## orthorhombic TiHfN$_{2}$ (Pmmn, no. 59)
r2SCAN+rVV10 results
D(E) averaged from about 0.2 eV below to about 0.2 eV above E$_{F}$: 0.351 states/eV per atom

## monoclinic SbAs$_{7}$S$_{12}$ (Pm, no. 6)
PET-MAD-S 1.6+D3(BJ) (machine-learned potential) results
highest phonon frequency at q = 0 for the cell used in the calculation: 387.0 cm-1
excess enthalpy over a mechanical mixture of Pnma Sb$_{2}$S$_{3}$ and Pnma As$_{2}$S$_{3}$: 4.772 meV per atom

## GaAs, (110) face, 4.1 Å thick layer
DFT-r2SCAN results
remark: doubtful: it includes the strain energy of another functional's geometry
specific surface energy: 0.57 J m-2
experiment: surface energy 0.86 J/m² (zinc-blende, (110) face)

## monoclinic GeSiO$_{4}$ (C2, no. 5), (001) face, 6.3 Å thick layer
HSE06@PBE results
theoretical VBM–CBM gap: 4.96 eV

## Nb2O5 (Pmmn), (010) surface, 12.9 Å film
DFT-PBEsol results
specific surface energy: 0.72 J m-2

## tetragonal Au$_{3}$Ti (I4/mmm, no. 139), (100) face, 8.5 Å thick layer
revPBE results
remark: doubtful: it includes the strain energy of another functional's geometry
specific surface energy: 1.00 J m-2

## trigonal Mo$_{3}$NbS$_{5}$Se$_{3}$ (P3m1, no. 156), neutral V$_{\mathrm{Se}}$ (site 1 of 3), 36-atom supercell, referenced to the pure elements
DFT (LDA) results
remark: doubtful: it includes the strain energy of another functional's geometry
formation energy: 3.04 eV

## Bi$_{2}$Sb$_{2}$SeS$_{3}$Te$_{2}$, neutral V$_{\mathrm{Te}}$ (next to 2 Bi and 4 Sb) in a sheet, 20 atoms/cell
DFT-PBE results
remark: doubtful
total magnetization of the cell: 0.220 Bohr magnetons
maximum local spin moment: 0.046 Bohr magnetons